Calculated properties

compound & space group & system & functional & remark & result \\
\hline
ZnCoIr2 & P4mm, tetragonal & (110)-oriented surface, film 7.6 angstroms in thickness & r²SCAN & doubtful & work function 4.99 eV \\
VSe2 & Cmce, orthorhombic & sheet, 2 ML & DFT-LDA & - & net magnetic moment 0.30 μB/atom \\
SnPd7Ge2 & I4/mmm, tetragonal & (100)-oriented surface, film 4.0 angstroms in thickness & rev-vdW-DF2 & doubtful: it includes the strain energy of another functional's geometry & surface energy 1.39 J/m2 \\
NbZr4N4 & I4/m, tetragonal & neutral zirconium-on-niobium antisite defect, 36-atom simulation cell, with respect to the elemental phases & HSE & doubtful: it includes the strain energy of another functional's geometry & formation energy -0.60 eV \\
RuOs4CrV6 & Imm2, orthorhombic & - & HSE & - & density of states within about 0.4 eV of the Fermi level 0.800 states/eV per atom; energy of mixing from V6CrRu5 and V6CrOs5 in the Immm structure -5.931 meV/atom \\
Ga5In3P5As3 & Pmm2, orthorhombic & neutral vacancy on the arsenic sublattice (next to 4 In), supercell of 32 atoms & r²SCAN & - & mean outward shift of the defect site's first shell of neighbours -0.283 Å; largest shift of a host atom 0.316 Å \\
Mo2SiGe3 & Cm, monoclinic & (010)-oriented surface, film 8.2 angstroms in thickness & DFT-LDA & doubtful: it includes the strain energy of another functional's geometry & surface energy 2.48 J/m2 \\
Cs3PtO4 & I4/mmm & Se substituting for O, 1 in 16 & DFT-LDA & - & density of states within about 0.4 eV of the Fermi level 0.958 states/eV per atom \\
Bi2CaRa2 & Cc, monoclinic & strontium dopant on a radium site (5-fold site), 1 out of 12 & HSE & doubtful: it includes the strain energy of another functional's geometry & substitution energy 0.17 eV \\
Ag3Pt2 & P2/m, monoclinic & neutral vacancy on the silver sublattice (site 2 of 3), supercell of 30 atoms & r²SCAN & - & density of states within about 0.4 eV of the Fermi level 0.464 states/eV per atom \\
Cu3Au-type Ni3Mn & - & (311)-oriented surface, film 4.2 angstroms in thickness & HSE & doubtful: it includes the strain energy of another functional's geometry & surface energy 2.08 J/m2 \\
VSn2S2Se4 & Cm & sheet, 1 layer & rVV10 & - & net magnetic moment 0.07 μB/atom \\